Within SCAN+rVV10, CuFeBr₂I₂ [P1] is found to have a net magnetization of 0.00 μB/atom.